DFT results

Task: estimate the r²SCAN result for LaInGe₂ [No. 105] (remark: metallic, and in good metals electrons carry most of the heat).
Answer: K/μ 2.43, vl 3.71 km/s, vt 1.91 km/s, Debye velocity 2.14 km/s, Debye temperature (ΘD) 219 K and amorphous limit of the lattice thermal conductivity 0.50 W/(m K)

Q: What does r²SCAN give for Hf₂ZnN [No. 166]?
A: The average Bader volume of Hf is 14.0 Å^3, the average Bader volume of Zn is 21.6 Å^3 and the average Bader volume of N is 11.8 Å^3.

Q: What does r²SCAN give for HfFeSb [No. 189]?
A: The density of states at the Fermi level with spin-orbit coupling is 0.43 per eV per atom.

Task: estimate the r²SCAN result for Ti₂MnNiPd₂Al₂ [No. 115].
Answer: atomic volume 13.7 A^3/atom

Task: estimate the r2SCAN+rVV10 result for double perovskite Cs2BiCuCl6 [Fm-3m].
Answer: DOS-weighted average of E − E_VBM over occupied Cu 3d states -1.05 eV, occupation n_3p per Cl atom 5.6 and DOS-weighted average of E − E_VBM over occupied Cl 3p states -3.79 eV

Q: What does r²SCAN give for SrCaCu2Sb2 [P-3m1]?
A: The ε2 at 3 eV excluding the intraband (Drude) term is 9.6 and the ε2 at 5 eV excluding the intraband (Drude) term is 6.0.

Q: What does r2SCAN+rVV10 give for Rb₂TcI₂Cl₄ [No. 139]?
A: The energy separation to the next valence band of the same spin is 0.00 eV.

Q: What does r2SCAN+U give for quadruple perovskite TmCu₃Fe₄O₁₂?
A: The electron density-of-states effective mass is 28 m_e, the NC (300 K) is 3.7e+21 cm⁻³, the splitting between the lowest CB and the next like-spin CB is 0.00 eV, the effective mass of holes is 2.3 m_e, the density of states effective mass of holes is 4.3 m_e and the effective density of states at the valence band edge at 300 K is 2.2e+20 cm⁻³.

Q: What does r2SCAN shifted to the HSE06 gap give for Rb₂NaGaO₃ [No. 12]?
A: The refractive index at 589 nm for light polarized at 19° to a is 1.70, the refractive index n along [010] at λ = 589 nm is 1.73 and the n(589 nm) at 36° from c is 1.73.

Q: What does HSE06 give for ullmannite-type IrSbSe [No. 198]?
A: The computed direct gap Eg^dir is 2.06 eV, the computed band gap in the presence of spin-orbit coupling is 1.82 eV and the computed smallest same-k valence-to-conduction gap with SOC is 1.96 eV.

Q: What does r2SCAN+rVV10 give for Na(H₂)(SH) [No. 26]?
A: The E_hull is 49 meV atom⁻¹, the E_coh is 2.69 eV atom⁻¹ and the theoretical density is 1.03 g/cm3.

Task: estimate the r2SCAN+U result for Cd₂Mn₃O₈ [No. 12].
Answer: magnetic Curie temperature 47 K, mean-field transition temperature TMF 96 K, θCW 94 K, magnon bandwidth 28 meV, spin-wave stiffness 14 meV Å² and magnetic exchange stiffness (Aex) 0.35 pJ/m

Task: estimate the r²SCAN result for Ca₄ScTa₃N₈ [No. 166].
Answer: Ca 3d partial density of states at the Fermi level per eV per Ca atom 0.13, Sc 3d partial density of states at the Fermi level per eV per Sc atom 0.11, Ta 5d partial density of states at the Fermi level per eV per Ta atom 0.52 and N 2p partial density of states at the Fermi level per eV per N atom 0.081

Q: What does r²SCAN give for Zr5PdIn4 [P4/mmm]?
A: The Zr 4d partial density of states at the Fermi level per eV per Zr atom is 0.93, the Pd 4d partial density of states at the Fermi level per eV per Pd atom is 0.31, the In 5s partial density of states at the Fermi level per eV per In atom is 0.018 and the In 5p partial density of states at the Fermi level per eV per In atom is 0.14.

Q: What does r²SCAN give for Ti₂Cu₄GaAl [No. 123]?
A: The occupation n_4p per Ga atom is 3.0, the Ga 4p-band center vs. EF (occupied states) is -3.79 eV, the occupation n_3p per Al atom is 2.9 and the Al 3p-band center vs. EF (occupied states) is -3.72 eV.

Task: estimate the r²SCAN result for CeScO2Se [P4mm].
Answer: atomic volume 19.1 A^3/atom